Calculated properties

amorphous multicomponent oxide with In, Ga and Zn cations in a mole ratio of 5:1:3, In atom (bonded to 5 O; 2.83 Å from the defect) at interstitial H (charge +1; as a hydroxyl; nearest metals In at 2.6 Å, In at 2.6 Å, In at 2.7 Å, In at 2.7 Å and In at 2.8 Å); DFT (r2SCAN) (remark: not checked against measurements; a learned potential made the glass; without the cell's charged background, about 0.2 eV higher per unit of positive charge; with the core hole its sign may differ); initial-state In 1s binding energy relative to the average for indium in the defect-free film: -0.25 eV; ΔE_B(In 1s, initial state) with respect to the same site in the defect-free cell: 0.08 eV
cassiterite (tin dioxide), S on the O site, charge +1, spin 1/2, about C2v symmetry, nucleus: S with 3 Sn at 2.36 to 2.40 Å, part of the defect and with the most spin; DD-PBE0 on HSE06 geometries (remark: this charge is never the stable one; the isotropic part lacks core polarization); isotropic ³³S hyperfine constant: 29.3 MHz; dipolar part T of the ³³S hyperfine tensor (A∥ = A_iso + 2T): 78.8 MHz
conversion of adsorbed Al(C2H5)3Cl and adsorbed RuCl3 into adsorbed Al(C2H5)2Cl and adsorbed Ru(C2H5)Cl3 on Al/Ru-terminated RuAl(110); harmonic transition-state theory on RPBE//rev-vdW-DF2 (remark: a bond is so stretched that an adsorbate may be little more than its pieces; the barrier may be far too high, as the path may not begin at the reactant's lowest pose; no saddle, as the path falls straight to the products); log10 of the forward rate constant in site⁻¹ s⁻¹ at 200 °C and unit coverages: 9.1; log10 of the forward rate constant in site⁻¹ s⁻¹ at 300 °C and unit coverages: 9.6; log10 of the forward rate constant in site⁻¹ s⁻¹ at 400 °C and unit coverages: 9.9
MnCl2(10-14) surface, top Mn atom (originally bonded to 5 Cl) carrying 1 CH3CN, cell area 1.58 nm²; r2SCAN+rVV10; Bader charge q of the manganese atom: 1.46 e; summed ligand Bader charge: 0.03 e; outward atomic displacement of Mn: 0.37 Å; bond length from the Mn atom to its nearest bonded surface atom: 2.43 Å; residual coordination number of the Mn atom to the surface: 5
gaseous RhH(PF3)2, name: hydridobis(trifluorophosphine)rhodium; binary-encounter-Bethe (BEB) theory on G0W0 levels//ωB97X-D3(BJ) (remark: not checked against measurements); k_iz (Maxwellian, T_e = 2 eV): 5.3e-16 m³/s; k_iz (Maxwellian, T_e = 3 eV): 3.6e-15 m³/s; k_iz (Maxwellian, T_e = 5 eV): 2.2e-14 m³/s; k_iz (Maxwellian, T_e = 10 eV): 1.1e-13 m³/s
bare Mo(110), band of the scissor of NH2 bonded to two Mo (one mode per cell) at the reacting site before the step NH2* → NH* + H* (earlier: NH2 is adsorbed alone), 1.1 nm² cell; DFT-PBEsol (remark: not checked against measurements); IR intensity per cell with the field normal to the surface: 35 km/mol
an extra Mn atom in porous organosilicate glass (SiCOH) with two methyl groups to three Si, charge +1, mean over cells; PBEsol on r2SCAN geometries (remark: not checked against measurements; the glass is a bond-switching model; a lower path may be missing); energy barrier to migrate 10 Å from the most stable site: 0.76 eV
Ta(CH3)3Cl2 + OH → Ta(CH2)(CH3)2Cl2 + H2O (abstraction, gas phase); ωB97X-D3(BJ); Hirshfeld atomic charge of tantalum in product 1: 0.65 e; O-H distance (new bond, second product): 0.96 Å; MBO of the newly formed O–H bond in product 2: 1.00; charge on the oxygen centre in the second product by Hirshfeld partitioning: -0.33 e